Calculated properties

Mg₃TeS₂ (Cmc2₁)
functional: r2SCAN+rVV10
formation energy: -1.43 eV/atom

Bi2SbTe5 (P-3m1)
functional: r2SCAN+rVV10
formation energy: -0.20 eV/atom

AcCoNi2 (R-3m)
functional: r²SCAN
formation energy: -0.13 eV/atom

ZrBe₂C₂ (P3̄m1)
functional: r2SCAN+rVV10
formation energy: -0.51 eV/atom